formula & symmetry & case & method & remark & result \\
\hline
MgYTl(10-10) surface & P-62m & 6.5 Å thin film & r²SCAN & doubtful: it includes the strain energy of another functional's geometry & specific surface energy 1.3 J/m² \\
AlBN2(11-20) surface & R3m & 8.5 Å thin film & GGA-PBEsol & - & ionization potential (IP) 5.1 eV \\
Si7C & P-43m & - & GGA-PBEsol & - & polycrystalline P-wave velocity 8.997 km s⁻¹; transverse acoustic velocity vT in polycrystalline form 5.269 km s⁻¹; Debye characteristic temperature from elastic data 673.3 K \\
Sc2ZnSnO6 & R3 & V substituting for Sn, 1 in 4 & GGA-PBEsol & - & a-axis length 5.276 Å; c 14.19 Å; average distance from the dopant site to its 6 nearest neighbors 1.955 Å; volumetric strain based on volume per atom -1.478 % \\
BaSrZr2O6 & R3m & - & SevenNet-l3i5 (machine-learned potential) & - & V/N 15 Å^3/atom \\
InS & P63/mmc & 2D form, 4 monolayers & r2SCAN+D3(BJ) & - & electron affinity (EA) 4.7 eV \\
GaAl4P5 & I-4 & Si-for-P substitution (next to 4 Al), 1 of 15 replaced & vdW-DF-cx & doubtful: it includes the strain energy of another functional's geometry & substitution energy E_sub 2.7 eV \\
MoSe2 & P63/mmc & W-for-Mo substitution, doped at 1 in 8, biaxially strained by -3% in the (0001) plane & PBE+D3(BJ) & - & a-axis length 3.180 Å; c 12.88 Å; average distance from the dopant site to its 6 nearest neighbors 2.514 Å; volumetric strain based on volume per atom 0.065 % \\
ZnCd3Te2Se2 & Cmm2 & - & DFT-LDA & - & formation energy per atom -0.4 eV per atom \\
Hf2ZrS2Se4 & Cm & - & PBE+D3(BJ) & - & calculated minimum vertical band gap 0.599 eV \\
RbSbO3 & Pm-3m & - & SevenNet-0 (machine-learned potential) & - & V/N 14 Å^3/atom \\
MoSeTe & R3m & sheet, 3 layers & PBE+rVV10L & doubtful & electron affinity (EA) 5.1 eV \\